Calculated properties

At the LAK with a full core hole on r²SCAN geometries level, an O atom (neighbours Ga at 1.83 Å (which has 4 O), Ga at 1.88 Å (4 O), In at 2.45 Å (7 O), In at 2.62 Å (6 O)) in amorphous In-Ga oxide (In:Ga = 2:1) (defect-free, quenched sample 1, 1 eV broadening, energy scale calibrated to ZnO's measured peak) (remark: not checked against measurements; a learned potential made the glass) shows an O K-edge absorption cross section at the 1st of 4 peaks of 1.20 Mb, an O K-edge XAS peak cross-section (peak 2 of 4) of 0.91 Mb, a σ_abs at the 3rd of 4 O K-edge peaks of 0.44 Mb and an O K-edge XAS intensity at the top of peak 4 of 4 (as a cross section) of 0.37 Mb.

At the LAK with a full core hole on r²SCAN geometries level, an O atom (neighbours Zn at 1.88 Å (which has 4 O), Zn at 1.97 Å (4 O), Zn at 2.01 Å (4 O), Zn at 2.06 Å (4 O)) in gallium zinc oxide (amorphous, 1 Ga per 5 Zn) (defect-free, quenched sample 1, 1 eV broadening, energy scale calibrated to ZnO's measured peak) (remark: not checked against measurements; a learned potential made the glass) shows an O K-edge absorption cross section at the 1st of 3 peaks of 1.16 Mb, an O K-edge XAS peak cross-section (peak 2 of 3) of 0.36 Mb and a σ_abs at the 3rd of 3 O K-edge peaks of 0.42 Mb.